Calculated properties

La$_4$CaTe$_5$ [I4/m] by DFT (r2SCAN) => a-axis length 10.23 Å, unit-cell edge length c 6.476 Å
SnNbTi$_2$ [Fm$\bar{3}$m] by DFT (r2SCAN) => a-axis length 6.575 Å
Ba8Mg [I4/mmm] by DFT (r2SCAN) => a-axis length 14.55 Å, unit-cell edge length c 5.005 Å, density 3.521 g/cm³, average nearest-neighbor distance ⟨d$_{NN}$⟩ 4.073 Å, avg. distance from Ba to its 14 NNs 4.553 Å
InSc$_2$Y$_3$N$_6$ [C2/m], substitutional Hf on the Y site (site 1 of 2), on 1 of 9 sublattice sites by DFT (r2SCAN) => a-axis length 10.52 Å, length of lattice vector b 4.734 Å, unit-cell edge length c 6.644 Å, ⟨d⟩ from the doped site to its 6 NNs 2.244 Å, per-atom volume change ΔV/V$_0$ -1.578 %
Fe$_9$Y$_2$La [R$\bar{3}$m] by DFT (PBEsol) => a-axis length 5.036 Å, unit-cell edge length c 23.99 Å
Au$_3$Ge$_2$ [P$\bar{1}$] by DFT (PBEsol) => a-axis length 5.297 Å, length of lattice vector b 5.643 Å, unit-cell edge length c 6.734 Å, density 13.27 g/cm³, average nearest-neighbor distance ⟨d$_{NN}$⟩ 2.593 Å, shortest interatomic distance d$_{min}$ 2.559 Å
AlLa [Cmcm], substitutional Ga on the Al site (10-fold site), on 1 of 16 sublattice sites by DFT (r2SCAN) => a-axis length 9.448 Å, length of lattice vector b 7.781 Å, unit-cell edge length c 5.761 Å, ⟨d⟩ from the doped site to its 2 NNs 2.753 Å, per-atom volume change ΔV/V$_0$ -0.401 %
Sn$_4$Cu$_3$PdSr$_2$ [P$\bar{4}$m2] by DFT (r2SCAN) => a-axis length 4.596 Å, unit-cell edge length c 10.64 Å
SnZnMnO$_4$ [Imma], substitutional Sb on the Sn site, on 1 of 4 sublattice sites by DFT (PBEsol) => a-axis length 5.984 Å, length of lattice vector b 6.332 Å, unit-cell edge length c 8.881 Å, ⟨d⟩ from the doped site to its 6 NNs 2.256 Å, per-atom volume change ΔV/V$_0$ 0.729 %
AlIn$_2$As$_2$Sb [Cm], substitutional Te on the As site (next to 1 Al and 3 In), on 1 of 12 sublattice sites by DFT (r2SCAN) => a-axis length 14.44 Å, length of lattice vector b 4.334 Å, unit-cell edge length c 6.155 Å, ⟨d⟩ from the doped site to its 4 NNs 2.858 Å, per-atom volume change ΔV/V$_0$ 2.440 %
Cu$_4$Ni, (110)-oriented film, around 8 Å thick, {210} surface in the parent cubic setting by DFT (PBEsol) => a-axis length 3.550 Å, length of lattice vector b 7.900 Å, average nearest-neighbor distance ⟨d$_{NN}$⟩ 2.431 Å, distance between the outermost atomic planes 6.867 Å
SrAu2Al2 [P4/nmm] by DFT (r2SCAN) => a-axis length 4.474 Å, unit-cell edge length c 10.60 Å, density 8.379 g/cm³, average nearest-neighbor distance ⟨d$_{NN}$⟩ 2.768 Å, shortest interatomic distance d$_{min}$ 2.600 Å
Be$_2$FrBO$_3$F$_2$ [R32], substitutional S on the O site, on 1 of 12 sublattice sites by DFT (r2SCAN) => a-axis length 4.577 Å, unit-cell edge length c 21.75 Å, average distance from the dopant atom to the nearest neighboring atom 1.768 Å, per-atom volume change ΔV/V$_0$ 3.517 %
Sc$_5$GeSe$_5$ [P$\bar{1}$] by DFT (r2SCAN) => a-axis length 5.454 Å, length of lattice vector b 6.687 Å, unit-cell edge length c 7.695 Å
Al$_3$P$_2$Sb [I$\bar{4}$m2], substitutional Ge on the Al site (next to 2 P and 2 Sb), on 1 of 15 sublattice sites by DFT (r2SCAN) => a-axis length 4.049 Å, unit-cell edge length c 17.08 Å, ⟨d⟩ from the doped site to its 4 NNs 2.579 Å, per-atom volume change ΔV/V$_0$ 0.486 %
Ta$_5$Sr$_2$O$_9$ [P4/mmm] by DFT (r2SCAN) => a-axis length 4.147 Å, unit-cell edge length c 12.03 Å